Simulation summary

At the LAK on r²SCAN geometries level, a Zn atom (bonded to 4 O at 1.94 to 2.02 Å) (the lower in coupling of 2 such) in low-density amorphous InGaZnO4 (5.53 g/cm³) (defect-free, quenched sample 7) (remark: such values missed their lab check; a learned potential made the glass) shows a quadrupole coupling C_Q of ⁶⁷Zn of 13.7 MHz.
At the HSE06 on r²SCAN geometries level, a Zn atom (bonded to 4 O; 3.41 Å from the defect) at an O vacancy (charge 0; the missing O was bonded to 2 In and 2 Zn; nearest metals In at 1.4 Å, Zn at 2.1 Å, In at 2.7 Å, Zn at 3.2 Å and Zn at 3.3 Å) in amorphous InZnO_x (In/Zn = 1/3) (remark: such values missed their lab check; a learned potential made the glass; includes a lasting rearrangement of the glass) shows a quadrupole coupling C_Q of ⁶⁷Zn of -10.2 MHz.
According to HSE06 on r²SCAN geometries, a Zn atom (bonded to 3 O; to 4 O without the defect; 2.61 Å from the defect) at an O vacancy holding one H (charge -1; as H on metal; the missing O was bonded to 1 Ga and 3 Zn; nearest metals Ga at 1.8 Å, Zn at 1.9 Å, Zn at 2.2 Å, Zn at 2.6 Å and Zn at 3.3 Å) in amorphous oxide with a metal composition of In:Ga:Zn = 1:3:6 (remark: such values missed their lab check; a learned potential made the glass; metals trap two of the electrons, and in HSE06 such forms are almost never as stable as charge +1) has a quadrupole coupling C_Q of ⁶⁷Zn of 52.7 MHz.
According to r²SCAN, a Zn atom (bonded to 4 O; 2.98 Å from the defect) at an O vacancy (charge +2; the missing O was bonded to 2 In and 2 Zn; nearest metals In at 2.4 Å, Zn at 2.5 Å, Zn at 2.5 Å, In at 2.7 Å and Zn at 3.0 Å) in amorphous oxide with a metal composition of In:Ga:Zn = 5:1:3 (remark: such values missed their lab check; a learned potential made the glass) has a quadrupole coupling C_Q of ⁶⁷Zn of 15.3 MHz and a field-gradient asymmetry η of 0.23.
According to r²SCAN, a Zn atom (bonded to 4 O at 1.97 to 2.07 Å) in amorphous InZnO_x (In/Zn = 1/2) (defect-free, quenched sample 1) (remark: such values missed their lab check; a learned potential made the glass) has a quadrupole coupling C_Q of ⁶⁷Zn of -17.0 MHz and a field-gradient asymmetry η of 0.35.
According to HSE06 on r²SCAN geometries, a Zn atom (bonded to 4 O; 3.15 Å from the defect) at an O vacancy (charge 0; the missing O was bonded to 2 Ga and 1 Zn; nearest metals Ga at 1.6 Å, Ga at 1.6 Å, Zn at 2.4 Å, Zn at 3.2 Å and Zn at 3.6 Å) in amorphous oxide with a metal composition of In:Ga:Zn = 1:1:2 (remark: such values missed their lab check; a learned potential made the glass) has a quadrupole coupling C_Q of ⁶⁷Zn of -16.6 MHz.
According to r²SCAN, a Zn atom (bonded to 4 O; 3.05 Å from the defect) at an O vacancy holding two H (charge 0; as two H on metals; the missing O was bonded to 4 Zn; nearest metals Zn at 1.9 Å, Zn at 2.0 Å, Zn at 2.1 Å, Zn at 2.1 Å and Zn at 3.7 Å) in amorphous oxide with a metal composition of In:Ga:Zn = 1:1:4 (remark: such values missed their lab check; a learned potential made the glass; includes a lasting rearrangement of the glass) has a quadrupole coupling C_Q of ⁶⁷Zn of 16.6 MHz and a field-gradient asymmetry η of 0.74.
According to HSE06 on r²SCAN geometries, a Zn atom (bonded to 4 O at 1.90 to 2.23 Å) in amorphous oxide with a metal composition of In:Ga:Zn = 2:1:2 (defect-free, quenched sample 1) (remark: such values missed their lab check; a learned potential made the glass) has a quadrupole coupling C_Q of ⁶⁷Zn of 35.3 MHz.